Calculated properties

Th2Ni17-type Lu2Co17 by r2SCAN => heat of formation -0.08 eV/atom
LiCo2O4 (C2/c) by r2SCAN+U => heat of formation -1.40 eV/atom
LiOH·H2O (Cmc21) by optB86b-vdW => heat of formation -1.32 eV/atom; vs lab value: LiOH(H2O) (C2/m): formation enthalpy -188.77 kcal/mol, or -1.3643 eV/atom (single crystal, 298 K)
W3MoS4I4 (R3m) by r2SCAN => heat of formation -0.57 eV/atom